Compound  Symmetry  System  Theory  E_surf [J/m^2]
B1 Pb1 Y3  Pm-3m  (210) facet  r2SCAN meta-GGA  1.4
Sn3 Th4  I-43d  (100) facet, same orientation, cut at a different position  GGA-PBE  1.1